formula  case  method  remark  minimum energy thermochemically required for the reaction at 0 K [eV]
the gas-phase dissociative electron attachment e⁻ + CF3CF2CH3 → CH3CFCF3⁻ + F  parent molecule: 1,1,1,2,2-pentafluoropropane  B2GP-PLYP-D3(BJ)//ωB97X-D3(BJ)  not checked against measurements  3.77